DFT results

| Compound | Symmetry | Method | Result |
|---|---|---|---|
| Bi$_{3}$Pd$_{4}$Ba$_{2}$Sb | #115 | r²SCAN+rVV10 | volume 25.6 Å³ per atom |
| Ta5Cr4Mn | P4/mmm | r2SCAN | absorption of a small sphere in water (400 to 700 nm) 8.8 μm²/μm³; absorption of a small sphere in water (700 to 1350 nm) 5.4 μm²/μm³ |
| Li3Mg2PaSe6 | C2/m | r2SCAN | hole mass (along b) 0.53 m_e; hole mass (at 12° from [101]) 0.76 m_e; hole mass (at 13° from [10−1]) 3.6 m_e |
| β-Mo$_{2}$NdRbO$_{8}$ | - | r2SCAN | electrons per atom (filled shells, Rb 4p) 6.0; band centre from the valence band top (filled shells, Rb 4p) -8.01 eV; electrons per atom (filled shells, Nd 5d) 1.1; band centre from the valence band top (filled shells, Nd 5d) -2.73 eV; electrons per atom (filled shells, Mo 4d) 3.4; band centre from the valence band top (filled shells, Mo 4d) -3.59 eV |
| Sr$_{3}$GeS$_{4}$ | #25 | r²SCAN+rVV10 | electron density of states mass 1.5 m_e; effective density of conduction states at 300 K 4.8e+19 per cm³; distance to the next conduction band 1.74 eV; hole mass 0.76 m_e; hole density of states mass 1.5 m_e; effective density of valence states at 300 K 4.8e+19 per cm³ |
| BiGaY$_{4}$ | #15 | r2SCAN | states at the Fermi level 0.67 per eV per atom |
| Ga$_{5}$PtMg | #123 | r2SCAN | wavelength (dip in reflectance) 550 nm; reflectance (dip in reflectance) 69 % |
| La$_{4}$N$_{2}$Se$_{3}$ | #12 | r²SCAN+rVV10 | gap slope with pressure -117 meV/GPa; calculated gap slope with log volume 5.05 eV; hydrostatic bulk modulus 43.3 GPa |
| Mo$_{2}$FeBaO$_{8}$ | #12 | r²SCAN+U | site moments (Fe) 3.48 μB |
| UFeGeN | P4/nmm | r2SCAN | site moments (U) 1.20 μB; site moments (Fe) 2.75 μB; site moments (Ge) -0.12 μB; site moments (N) -0.12 μB |
| Na<sub>2</sub>Mn(CO<sub>3</sub>)(PO<sub>4</sub>) | #11 | r²SCAN+U | hole mass (along b) 1.6 m_e; hole mass (along a) 11 m_e |
| LaCo6Ge6 | P6/mmm | r2SCAN | interband ε2 (3 eV) 15; interband ε2 (5 eV) 14 |
| Am$_{3}$FeO$_{6}$ | #36 | r²SCAN+U | electrons per atom (filled shells, Fe 3d) 5.8; band centre from the valence band top (filled shells, Fe 3d) -6.66 eV; electrons per atom (filled shells, Am 6d) 1.2; band centre from the valence band top (filled shells, Am 6d) -4.81 eV; electrons per atom (filled shells, Am 5f) 6.2; band centre from the valence band top (filled shells, Am 5f) -1.05 eV |
| Ga$_{2}$TaZr | #62 | r2SCAN | quadrupole coupling size (Ta) 818 MHz; highest NQR line (Ta) 170 MHz |
| Pt$_{2}$PdSrGe$_{2}$ | #164 | r2SCAN | elastic constant (C11) 204 GPa; elastic constant (C12) 111 GPa; elastic constant (C13) 64.4 GPa; elastic constant (C33) 113 GPa; elastic constant (C44) 39.5 GPa; elastic constant (C14) 23.1 GPa |
| V$_{4}$P$_{3}$ | #63 | r2SCAN | mean Bader charge (V) 1.06 e; mean Bader charge (P) -1.41 e |
| K$_{2}$FrH$_{3}$ | #164 | r²SCAN+rVV10 | nearest neighbours (K–H) 2.85 Å; nearest neighbours (Fr–H) 3.14 Å |
| PuInK$_{2}$Cl$_{6}$ | #14 | HSE06 | calculated band gap 3.11 eV |
| Ga$_{3}$NiSc$_{8}$ | #186 | r2SCAN | electrons per atom (filled shells, Ga 4p) 2.9; band centre from the Fermi level (filled shells, Ga 4p) -2.13 eV |
| Zr4RhPd3 | Pm | r2SCAN | states at the Fermi level 0.69 per eV per atom |
| Al$_{3}$Pt$_{7}$ | #12 | r2SCAN | volume 14.7 Å³ per atom |
| Pb2YSbO6 | C2/m | r2SCAN | field gradient Vzz (Pb) -5.59 ×10²¹ V/m²; field gradient's asymmetry (Pb) 0.71; field gradient Vzz (Y) -3.62 ×10²¹ V/m²; field gradient's asymmetry (Y) 0.71; field gradient Vzz (Sb) -4.73 ×10²¹ V/m²; field gradient's asymmetry (Sb) 0.18 |
| URbCs$_{2}$Se$_{4}$ | #10 | r²SCAN+rVV10 | distance to the next valence band of its spin 0.18 eV |
| RuMgSi | #129 | r2SCAN | nearest neighbours (Ru–Si) 2.39 Å; nearest neighbours (Mg–Si) 2.77 Å |